Computed values

Within rVV10, a sheet of C6GePbSi6Sn2 in Pm, no. 6 (2 layers) (remark: doubtful) is found to have a work function Φ of 3.91 eV.

Within DFT-PBE, a (100) slab of As2Ga3N in I-4m2, no. 119 (7.6 Å film) is found to have a work function Φ of 4.61 eV.